First-principles data

Compound & Symmetry & Functional & Remark & net magnetic moment μ [μB/atom] \\
\hline
ilmenite-type CuVO$_{3}$ & R-3, rhombohedral & r2SCAN+rVV10 & - & 0.00 \\
Li8SrAl4 & I4/mmm & DFT (r2SCAN) & - & 0.00 \\
orthorhombic SrNi$_{2}$Si (strontium nickel silicide) & Pmmn, orthorhombic & r2SCAN+rVV10 & - & 0.00 \\
D022 NbGa$_{3}$ & - & DFT (r2SCAN) & - & 0.00 \\
rhombohedral NaSmSe$_{2}$ (sodium samarium selenide) & R-3m, rhombohedral & DFT (r2SCAN) & 4f moments left out & 0.00 \\
distorted infinite-layer CaFeO$_{2}$ & - & r2SCAN+U & - & 0.00 \\
rhombohedral intermetallic Hf$_{2}$NiGa$_{3}$ & R-3m, rhombohedral & DFT (r2SCAN) & - & 0.00 \\
NbPd2Te3 & P21/m & DFT (r2SCAN) & - & 0.00 \\
triclinic Li$_{4}$BiFeTe$_{2}$O$_{12}$ & P1, triclinic & DFT (r2SCAN) & - & 0.00 \\
Zr2SbO2 & I4/mmm & DFT (r2SCAN) & - & 0.00 \\
Na2ZrS3 & C2/m & DFT (r2SCAN) & - & 0.00 \\
rhombohedral intermetallic Y$_{3}$MnCo$_{8}$ & R-3m, rhombohedral & DFT (r2SCAN) & - & 1.15 \\
double perovskite Sr$_{2}$YSbO$_{6}$ & - & hybrid DFT (HSE06) & - & 0.00 \\
orthorhombic intermetallic Y$_{6}$MgNi$_{2}$ & Immm, orthorhombic & DFT (r2SCAN) & - & 0.00 \\
trigonal BiCo$_{2}$O$_{6}$ (bismuth cobalt oxide) & P-31m, trigonal & r2SCAN+U & - & 0.11 \\
calcium-ferrite-type CaGa2O4 & Pnma & HSEsol & - & 0.00 \\